{"compound": "MgSrCaFeO6", "space_group": "F-43m", "method": "HSE06 hybrid DFT", "calculated band gap [eV]": 0.00}